We ran DFT (r2SCAN) on Ti2Ni2In in P4/mbm and found that its shear modulus is 72.6 GPa and its Young's modulus is 188 GPa. We ran DFT (r2SCAN) on MgAuIn in P-62m and found that its shear modulus is 26 GPa and its Young's modulus is 70 GPa. We ran DFT (r2SCAN) on quaternary Heusler CrFeCoAl and found that its shear modulus is 108 GPa and its Young's modulus is 256 GPa. When lepidocrocite (FeO(OH)) in Cmc2_1 is calculated with r2SCAN+U, the shear modulus is 51 GPa and the Young's modulus is 130 GPa. We ran DFT (r2SCAN) on Li2NiAl2O5 in Cm and found that its shear modulus is 127 GPa and its Young's modulus is 308 GPa. We ran DFT (PBE) on V2N in Pnnm and found that its shear modulus is 151.1 GPa and its Young's modulus is 379 GPa. We ran DFT (PBE) on Hf3Co7Be2 in R-3m and found that its shear modulus is 86 GPa and its Young's modulus is 222 GPa. We ran DFT (r2SCAN) on CoB in Pnma and found that its shear modulus is 165.2 GPa and its Young's modulus is 424 GPa. When Zr3Be4As in R-3m is calculated with r2SCAN+rVV10, the shear modulus is 89.6 GPa and the Young's modulus is 218 GPa. We ran DFT (PBE) on TiCrB3 in Cmcm and found that its shear modulus is 230.3 GPa and its Young's modulus is 538 GPa. When Cu2ZnWO5 in P4/n is calculated with DFT (r2SCAN), the shear modulus is 25.2 GPa and the Young's modulus is 70 GPa. When HgAuI3 in I-42d (spin-restricted) is calculated with r2SCAN+rVV10, the shear modulus is 5 GPa and the Young's modulus is 13 GPa. When Sc3ZnB4 in Pmmm is calculated with DFT (r2SCAN), the shear modulus is 114.3 GPa and the Young's modulus is 269 GPa. When LiN3 in C2/m is calculated with r2SCAN+rVV10, the shear modulus is 20 GPa and the Young's modulus is 51 GPa. When Pt2In3 in P-3m1 is calculated with DFT (r2SCAN), the shear modulus is 47 GPa and the Young's modulus is 126 GPa. We ran DFT (r2SCAN) on cubic Laves phase LuAl2 in Fd-3m and found that its shear modulus is 73 GPa and its Young's modulus is 172 GPa. When half-Heusler TiCoSb is calculated with DFT (PBE), the shear modulus is 76 GPa and the Young's modulus is 193 GPa. Measurements on TiCoSb (F-43m) find a Young's modulus of 196 GPa (half-Heusler, polycrystal, PEM). When MnCuGe in P3m1 is calculated with DFT (r2SCAN), the shear modulus is 34.6 GPa and the Young's modulus is 92.7 GPa. When LaSbO3 in P2_1/c is calculated with r2SCAN+rVV10, the shear modulus is 29 GPa and the Young's modulus is 70 GPa. When Li2FeN2 in Ibam is calculated with DFT (r2SCAN), the shear modulus is 52 GPa and the Young's modulus is 130 GPa. When Ni2MnAl in I4/mmm is calculated with DFT (r2SCAN), the shear modulus is 69 GPa and the Young's modulus is 182 GPa. We ran DFT (r2SCAN) on UMoB4 in Cmmm (no spin) and found that its shear modulus is 203 GPa and its Young's modulus is 483 GPa. When ScBeAl in P-62m (spin-restricted) is calculated with DFT (r2SCAN), the shear modulus is 67 GPa and the Young's modulus is 159 GPa. We ran DFT (PBE) on alpha-Al2O3 in R-3c and found that its shear modulus is 146 GPa and its Young's modulus is 361 GPa. In experiments on it, the shear modulus is 160 GPa (density 4000 kg/m3, read from graph) and the Young's modulus is 380 GPa (corundum, synthetic). We ran DFT (r2SCAN) on Mo2CoP2 in Pnma and found that its shear modulus is 95 GPa and its Young's modulus is 250 GPa. We ran DFT (r2SCAN) on LiCaSn in P-6m2 and found that its shear modulus is 29 GPa and its Young's modulus is 68 GPa. We ran DFT (PBE) on TiNb in Fd-3m (no spin) and found that its shear modulus is 23 GPa and its Young's modulus is 66 GPa. Experimentally, Ti0.5Nb0.5 (alloy, β, Im-3m) has a Young's modulus of 85 GPa (polycrystal, annealed 800 C, water quenched). We ran DFT (r2SCAN) on NaTaO2 in R3m and found that its shear modulus is 108.4 GPa and its Young's modulus is 268 GPa. We ran DFT (r2SCAN) on Ti2VB6 in P6/mmm and found that its shear modulus is 260 GPa and its Young's modulus is 591 GPa. When PbB2O3F2 in Pc is calculated with r2SCAN+rVV10, the shear modulus is 65.9 GPa and the Young's modulus is 148 GPa. We ran DFT (r2SCAN) on Mg2Pt3Al in P4/mmm and found that its shear modulus is 65.3 GPa and its Young's modulus is 171 GPa. When Sr2ScTaO6 in P2_1/c is calculated with DFT (r2SCAN), the shear modulus is 91.3 GPa and the Young's modulus is 231 GPa.